SOGGA run on Al2Cu4GaInO8 (#12) finished: calculated band gap = 1.20 eV
HISS run on ScPdP (Pnma), (001) surface, 14.9 Å film (remark: doubtful: it includes the strain energy of another functional's geometry) finished: surface energy = 1.94 J/m²